Computed values

According to mTASK, Mg2SnSiAs4 (space group I-4) has a harmonic average of the effective mass of holes over crystal directions of 0.388 m_0. At the HSE06 level, orthorhombic Ag2Te3 (010) (space group #71) (film 13.0 angstroms in thickness) (remark: doubtful: it includes the strain energy of another functional's geometry) shows an E_surf of 0.39 J/m^2. According to PBEsol, orthorhombic Pt6Ni5P (space group #71) has a near-Fermi-level density of states (DOS, window half-width ≈ 0.4 eV) of 1.311 states/eV per atom, a spin polarisation in the vicinity of the Fermi level of -37.97 %, a shear modulus (VRH average) of 73.51 GPa, a Young's modulus E in the Hill approximation of 200.5 GPa, a largest local magnetic moment (spin contribution) of 0.676 Bohr magnetons and a Voigt-Reuss-Hill Poisson ratio ν_VRH of 0.363. According to HSE06+D3(BJ), As substituting for Se (site 1 of 4) in 6R-TaSe2 (space group R3m) (1 in 16) has an energy of substitution of 1.12 eV.